DFT results

Crystal & Symmetry & Case & Method & Remark & Result \\
\hline
AlN(10-10) slab with 1.1 HF per nm² adsorbed on its originally bare surface & - & in-plane supercell area: 0.93 nm2 & r2SCAN+rVV10 & - & mean Bader charge per added hydrogen atom bonded to 1 N 0.36 e; d(H-N), mean for added H bonded to 1 N 1.022 angstrom \\
nonpolar layered hexagonal AlN in which the layers are held flat and indium substitutes for 8.33% of all cations while occupying only alternate basal layers & - & no applied stress or strain, modeled with an Al₄₄In₄N₄₈ cell & HSE06 on r2SCAN+rVV10 geometries & not checked against measurements & ΔE relative to wurtzite 280.1 meV per formula unit \\
amorphous 2:1:1 indium-gallium-zinc oxide & - & Zn atom (bonded to 4 O; 2.85 Å from the defect) at interstitial H (charge -1; as H on metal; nearest metals Zn at 1.6 Å, In at 2.0 Å, In at 2.4 Å, Zn at 2.8 Å and Ga at 3.7 Å) & HSE06 on r2SCAN geometries & such values missed their lab check; a learned potential made the glass; usually not the lowest form at this charge; includes a lasting rearrangement of the glass & C_Q(⁶⁷Zn) 20.7 MHz \\
the gas-phase dissociative ionization e⁻ + SnH2(C2H4) → SnH2 + C2H4⁺ + 2 e⁻ & - & - & r2SCAN-D4//ωB97X-D3(BJ) & not checked against measurements & thermochemical onset at 0 K 10.85 eV \\
SiN:H (Si-rich, amorphous, H content 13 at.%, model Si₅₂N₅₆H₁₆) & - & reaction Si-N + H2O → Si-OH + H-N of one molecule with one Si-N bond, at one 1.78 Å bond picked for a low transition state, with the attacked Si bonded to 3 N and 1 Si, and the leaving N to 3 Si at angles of 103° and 113° to the bond, at the transition state & r2SCAN+rVV10 & the glass is a bond-switching model & imaginary frequency (rest of the glass fixed) 960 1/cm; r(Si_attacked–N_leaving) 2.01 angstrom; Si–O distance (attacked atom to the molecule's O) 1.87 angstrom; distance between the O of the molecule and the transferred H 1.16 angstrom; N(leaving)–H(transferred) distance 1.36 angstrom \\
bare W(110) & - & reaction [C2H5O]* + MoCl5 → Cl* + [C2H5O]MoCl4 at a full inhibitor layer of ethanol (bound by EtOH → C2H5O* + ½ H2; 6.7 per nm²), 1.48 nm² cell, gas at 10 Pa & transition-state theory on rev-vdW-DF2//r2SCAN+rVV10 & not checked against measurements; a lower path may exist; each molecule is taken to wait as the bound ion; from a constrained structure, not a true saddle; other bonds change too; the adsorbed precursor is ionized, so this holds only at about one per cell; the separated products may be too high; with estimated vibrations & common logarithm of the net per-site reaction rate in s⁻¹ at 250 °C, competition from other reactions ignored -5.4; common logarithm of the net per-site reaction rate in s⁻¹ at 400 °C, competition from other reactions ignored -2.9; common logarithm of the net per-site reaction rate in s⁻¹ at 550 °C, competition from other reactions ignored -2.6 \\
GaN & P63mc & wurtzite structure, in shear on (10-10) along [0001], other stresses relaxed & DFT (r2SCAN) & this method missed its lab check; in r2SCAN an instability sets in before the peak & theoretical strength as a fraction of the shear modulus (τth/μ) 0.293 \\
SiO₂-covered 4H-SiC(11-20) & - & O atom (bonded to 1 C at 1.13 Å; bonded to the added C; 1.8 Å into the amorphous SiO2 from the interface) at interstitial C (charge +2; 0.7 Å into the amorphous SiO2 from the interface) in a stack & hybrid DFT (HSE06) & one small model of the interface; atoms move off their sites & q_IAO(O) in the ground state -0.15 e \\